Calculated properties

[DFT-PBEsol] oxygen in the core of the Σ = 19 (116)[1-10] symmetric tilt CSL boundary in bcc tungsten, boundary loaded with 1.62 solute atoms per nm² (remark: the same calculation in r2SCAN missed its lab check): segregation energy from its most stable site in bulk W (negative if bound) (most stable site) = -3.42 eV
[PBEsol ΔSCF on HSE06 geometries] amorphous HfO2 on amorphous In3GaZn2O8, Zn atom (bonded to 2 O at 1.96 to 2.06 Å and 1 Hf at 3.06 Å; 1.5 Å from the defect's centre; 1.0 Å into the amorphous In3GaZn2O8 from the interface) at an O vacancy (charge 0; 0.1 Å into the amorphous HfO2 from the interface) in a stack (remark: atoms' shifts narrowly missed their lab check; one small model of the interface): core-level Zn 2p binding-energy shift (relative to the mean line inside the amorphous In3GaZn2O8 without the defect) = -0.45 eV, initial-state part of the Zn 2p shift (relative to the mean line inside the amorphous In3GaZn2O8 without the defect) = 0.33 eV, final-state (screening) part of the Zn 2p shift (relative to the mean line inside the amorphous In3GaZn2O8 without the defect) = -0.78 eV
[r²SCAN+rVV10] bare AlN(10-10), band of the symmetric N-C stretch of CH3 bonded to N (the higher in wavenumber of 2 such; 3 modes per cell) at the reacting site after the step Hf(NMe2)4 → Hf(NMe2)3* + NMe2*, 0.9 nm² cell (remark: not checked against measurements; the product may have lower forms): infrared intensity (per cell, field normal to the surface) = 39 km/mol
[DFT-HSE06] rutile germanium dioxide, Tc_Ge, charge -1, spin 1, about D2h symmetry, nucleus: Ge with 6 O at 1.83 to 1.93 Å, 2.9 Å from the atom with the most spin, mean of 2 alike: quadrupole coupling eQVzz/h of ⁷³Ge = -29.0 MHz, field-gradient asymmetry η = 0.31, net spin on the atom (in its Voronoi cell) = -0.002 electrons, net s spin on the atom (in its PAW sphere) = -0.002 electrons
[HISS] Si dangling bond (backed by three Si) with added F near the interface of HfO2/SiO2 on Si(001), 0.6 Å deep in Si, interface 1, top SiO2/Si(001) interface (remark: one site in one model; the site was built around H, so may be tight; a lower structure may be missing; not checked against measurements): passivation reaction energy (negative if exothermic) exchanging atoms with F2 molecules (Fermi level at mid-gap of Si) = -5.11 eV, passivation reaction energy (negative if exothermic) from HF, releasing 1/2 H2 (Fermi level at mid-gap of Si) = -2.07 eV
[r²SCAN ΔSCF] rhombohedral perovskite lanthanum aluminate, V_Al-V_O complex, charge -3, atom: O with 1 Al at 1.81 Å and 4 La at 2.40 to 2.70 Å, 2.0 Å from the defect (remark: such values missed their lab check): core-level O 1s binding-energy shift (relative to the perfect crystal) = -1.22 eV, initial-state part of the O 1s shift (relative to the perfect crystal) = -0.99 eV, final-state (screening) part of the O 1s shift (relative to the perfect crystal) = -0.23 eV
[HSE06-D3(BJ)//r²SCAN+rVV10] bare (-111) surface of monoclinic ZrO2, reaction Zr(SCH3)* + CH3SH(g) → Zr(SCH3)2* + H* (on O) at a top Zr atom (originally bonded to 6 O), A = 1.33 nm² per surface cell (remark: not checked against measurements; a state may be metastable): reaction energy of the ligand's uptake = -1.49 eV
[DFT-HSE06] cubic yttrium oxide (#206), Ge_Y-Hf_Y complex, q = -1, S = 1/2, 6-fold and 6-fold coordinated Y sites with mean O–Y distances of 2.28 and 2.28 Å, approximate C1 symmetry: net spin on all the Ge atoms = 0.54 electrons, net spin on all the Hf atoms = 0.00 electrons, net spin on all the O atoms = 0.29 electrons, net spin on all the Y atoms = 0.17 electrons
[collision-limit rate theory on CCSD(T)//ωB97X-D3(BJ)] gas-phase ligand exchange Ni(CH2CHCH2)Cp + Ga(CH3)3 → Ni(CH3)Cp + Ga(CH2CHCH2)(CH3)2 (remark: not checked against measurements; no saddle was found, and the real rate may be far lower; a large T1 diagnostic; part of the path wasn't followed, so the barrier may be higher; one step's saddle wasn't found in DFT; needs a change of spin, so may be far slower): log10 of an upper bound on the rate constant in cm³ molecule⁻¹ s⁻¹ (100 °C, singlet path, high-pressure limit) = -30.5, log10 of an upper bound on the rate constant in cm³ molecule⁻¹ s⁻¹ (200 °C, singlet path, high-pressure limit) = -25.5, log10 of an upper bound on the rate constant in cm³ molecule⁻¹ s⁻¹ (300 °C, singlet path, high-pressure limit) = -22.3, log10 of an upper bound on the rate constant in cm³ molecule⁻¹ s⁻¹ (400 °C, singlet path, high-pressure limit) = -20.0
[DFT-r2SCAN] amorphous In-Ga-Zn oxide (In:Ga:Zn = 1:3:6), O atom (bonded to 1 In, 2 Ga and 1 Zn; 2.99 Å from the defect) at an O vacancy with one H 2.9 Å away (charge -1; as H on metal; the missing O was bonded to 1 Ga and 2 Zn; the metals nearest to the vacant site are Ga at 1.5 Å, Zn at 1.7 Å, Zn at 1.8 Å, Zn at 2.7 Å and Ga at 3.3 Å) (remark: such values missed their lab check; a learned potential made the glass; metals trap two of the electrons, and in HSE06 such forms are almost never as stable as charge +1): quadrupole coupling C_Q of ¹⁷O = 3.71 MHz, field-gradient asymmetry η = 0.66
[DFT-HSE06] cuprous oxide (Cu2O) (#224), Ni_i migration, path: the lowest for long-range travel, charge +1 (remark: a rival form or path lies close; not checked against measurements): migration volume (positive if pressure raises the barrier) = -6.9 Å³
[TASK on r²SCAN geometries] Pb-doped SnO2 (P42/mnm, 2.08% of Sn sites substituted, 5.7×10²⁰ cm⁻³), neutral dopants in a periodic supercell, undoped r2SCAN lattice parameters, without SOC (remark: not checked against measurements): band velocity relative to the undoped band's (corrected for the array's band folding, conduction band, at the level that one electron per dopant would reach) = 0.89, spectral weight kept by the unfolded band (conduction band, at the level that one electron per dopant would reach) = 73 %, share of the band on Pb (conduction band, at the level that one electron per dopant would reach) = 17 %, share of the band on the replaced atom before doping (conduction band, at the level that one electron per dopant would reach) = 1.2 %